DFT results

## LiZn5 (P-62m)
PET-MAD-S 1.6 (machine-learned potential) results
shear modulus (Hill average): 42.11 GPa
Young's modulus (Hill average): 104.7 GPa
highest zone-centre vibration of the computed cell: 414.3 cm⁻¹
Poisson's ratio (Hill average): 0.243
longitudinal speed of sound in a polycrystal: 4.304 km/s
transverse speed of sound in a polycrystal: 2.508 km/s

## C₂GaV (P6₃mc, hexagonal)
PET-OMAD-S (machine-learned potential) results
shear modulus (Hill average): 56.46 GPa
Young's modulus (Hill average): 151.9 GPa
elastic constant C11: 272.7 GPa
elastic constant C12: 153.3 GPa
elastic constant C13: 115.8 GPa
elastic constant C33: 194.8 GPa

## SSeTe₂Zn₄ (P3m1, trigonal)
Stillinger-Weber (force field) results
shear modulus (Hill average): 34.13 GPa
Young's modulus (Hill average): 90.41 GPa
elastic constant C11: 153.0 GPa
elastic constant C12: 75.24 GPa
elastic constant C13: 53.08 GPa
elastic constant C33: 117.1 GPa

## Al2TaNbO8 (Cm)
MACE-MPA-0 (machine-learned potential) results
shear modulus (Hill average): 73.49 GPa
Young's modulus (Hill average): 192.3 GPa
highest zone-centre vibration of the computed cell: 888.4 cm⁻¹
energy of mixing from AlTaO4 and AlNbO4 in the C2/m structure: 0.918 meV/atom
Poisson's ratio (Hill average): 0.308
longitudinal speed of sound in a polycrystal: 7.174 km/s

## FeNi₂Pd₂Pt (C2, monoclinic)
EAM (force field) results
shear modulus (Hill average): 54.86 GPa
Young's modulus (Hill average): 149.8 GPa
Poisson's ratio (Hill average): 0.365
longitudinal speed of sound in a polycrystal: 4.561 km/s
transverse speed of sound in a polycrystal: 2.100 km/s
elastic Debye temperature: 300.1 K

## I₂LaO₂Y (Imma, orthorhombic)
DFT-LDA results
shear modulus (Hill average): 24.18 GPa
Young's modulus (Hill average): 59.13 GPa
highest zone-centre vibration of the computed cell: 559.3 cm⁻¹
energy of mixing from LaOI and YOI in the P4/nmm structure: 12.10 meV/atom
Poisson's ratio (Hill average): 0.223

## LaYO2H2 (P4/nmm)
MACE-MPA-0 (machine-learned potential) results
shear modulus (Hill average): 58.31 GPa
Young's modulus (Hill average): 148.3 GPa
elastic constant C11: 182.1 GPa
elastic constant C12: 71.99 GPa
elastic constant C13: 68.69 GPa
elastic constant C33: 191.5 GPa

## MgZnSn2O6 (R3)
rigid-ion Morse (force field) results
shear modulus (Hill average): 64.36 GPa
Young's modulus (Hill average): 168.8 GPa
elastic constant C11: 288.3 GPa
elastic constant C12: 115.1 GPa
elastic constant C13: 81.45 GPa
elastic constant C33: 228.0 GPa

## ordered AgBr₀.₂₅Cl₀.₇₅ (Pm3̄m, cubic)
DFT (PBE) results
shear modulus (Hill average): 7.36 GPa
Young's modulus (Hill average): 20.84 GPa
energy of mixing from AgBr and AgCl in the Fm-3m structure: 3.434 meV/atom
Poisson's ratio (Hill average): 0.416
longitudinal speed of sound in a polycrystal: 3.010 km/s
transverse speed of sound in a polycrystal: 1.143 km/s

## Se₄VZr (Pc, monoclinic)
MACE-MPA-0 (machine-learned potential) results
shear modulus (Hill average): 19.06 GPa
Young's modulus (Hill average): 49.20 GPa

## ordered Ga₀.₅Al₀.₅Bi (P3m1, trigonal)
SevenNet-l3i5 (machine-learned potential) results
shear modulus (Hill average): 11.23 GPa
Young's modulus (Hill average): 30.72 GPa
elastic constant C11: 56.04 GPa
elastic constant C12: 33.69 GPa
elastic constant C13: 28.04 GPa
elastic constant C33: 56.19 GPa

## InGaAl2Sb4 (I-42m)
SevenNet-0 (machine-learned potential) results
shear modulus (Hill average): 14.57 GPa
Young's modulus (Hill average): 39.26 GPa
highest zone-centre vibration of the computed cell: 289.1 cm⁻¹
energy of mixing from GaAlSb2 and InAlSb2 in the P-4m2 structure: 0.112 meV/atom
Poisson's ratio (Hill average): 0.347
Vickers hardness (empirical estimate): 2.200 GPa